Simulation summary

[DFT-PBE] SnSi2C3 in Imm2: longitudinal speed of sound in a polycrystal = 8.769 km/s, transverse speed of sound in a polycrystal = 5.445 km/s, elastic Debye temperature = 776.6 K